First-principles data

With mBEEF, we obtain for the (100) surface of URh2Ge2 in P4/nmm (4.1 Å film) (remark: not the ground state) a calculated energy band gap of 0.00 eV. Measurements on bulk URh2Ge2 (phase not stated) find a band gap of 0 eV (a metal, no gap).
With r²SCAN, we obtain for the (010) surface of Hf2Co2Zn in Immm (10.3 Å film) a calculated energy band gap of 0.00 eV.
With PET-OMAD-S (machine-learned potential), we obtain for ScNb8 in I4/mmm a V/N of 18.0 Å³ per atom.
With DFT-LDA, we obtain for a neutral zirconium monovacancy (V_{Zr}) (next to 1 Hf, 12 Zn and 3 Zr) in HfZr2NbZn8 in Cm (36-atom simulation cell) a density of states within about 0.4 eV of the Fermi energy of 0.820 states/eV per atom.
Calculations on a (10-11) slab of BaGa3 in P6_3/mmc (3.6 Å slab) with PET-OMat-S (machine-learned potential) yield an E_surf of 0.48 J/m².
Calculations on a (100) slab of TlFeSe2 in C2/m (10.3 Å slab) with HISS (remark: not the ground state; doubtful) yield a CBM depth below vacuum of 3.83 eV.
With WC, we obtain for the (100) surface of CuIn5 in I4/mcm (7.0 Å film) (remark: doubtful: it includes the strain energy of another functional's geometry) an E_surf of 0.64 J/m².
With HSE, we obtain for a gallium dopant on a silicon site (Ga_{Si}) (next to 6 Co, 1 Mo and 6 Si) in MoCo3Si4 in R3 (1 of 16 replaced) (remark: doubtful: it includes the strain energy of another functional's geometry) an energy of substitution of 0.78 eV.
With GGA-PBEsol, we obtain for a (11-20) slab of YScCS in R3m (7.1 Å slab) a calculated smallest valence-to-conduction band gap at the same k-point of 0.736 eV.
Calculations on a (010) slab of MnRh3Pt in P2_1/m (3.8 Å slab) with GGA-PBEsol (remark: not the ground state) yield a density of states within about 0.2 eV of the Fermi energy of 1.627 states/eV per atom, a spin polarization near E_F of 9.37 % and a largest on-site spin moment of 3.788 Bohr magnetons.
With PET-OMat-S (machine-learned potential), we obtain for Hf2VTa6C6 in Immm an E_f of -0.64 eV atom⁻¹.
With HISS, we obtain for a selenium dopant on a sulfur site (Se_{S}) (site 1 of 3) in In2S3 in P-1 (1 of 18 replaced) a calculated largest energy gap near the Fermi level of 2.549 eV and a calculated occupied-unoccupied gap of 2.549 eV. As measured, undoped In2S3 (β, I41/amd) has a band gap of 2.1 eV (indirect).
Calculations on a (11-20) slab of ordered Na0.5Li0.5BeAs in P-3m1 (7.6 Å slab) with HSE yield a CBM depth below vacuum of 2.90 eV.
Calculations on a (110) film of Sc5GeS4 (roughly 12 Å in thickness, a {210} face of the cubic parent, outermost scandium substituted with lutetium) with mBEEF yield a work function of 2.46 eV.
With DFT-LDA, we obtain for a (100) film of K2NaNbSe4 (about 12 Å thick (on the ordered crystal's own axes), with Te for the outermost Se) a calculated energy band gap of 1.30 eV.
Calculations on a neutral Ag-on-Rh antisite in Rh2AgSe4 in I41/amd (28-atom cell) with HSE yield a density of states within about 0.4 eV of the Fermi energy of 0.403 states/eV per atom.